At the PBEsol level, ordered Zr0.75Hf0.25O2 (No. 38) shows a volume per atom of 11.0 Å^3/atom.
According to PBEsol, ordered Hf0.5Zr0.5VSiGe (No. 25) (uniaxial [001] strain of -0.75%) has a volume per atom of 15.8 Å^3/atom.
According to MACE-MPA-0 (machine-learned potential), Y2SiGeO7 (No. 8) has a volume per atom of 14.0 Å^3/atom.
According to r²SCAN, GaAlSb2 (P3m1) has a volume per atom of 29.2 Å^3/atom.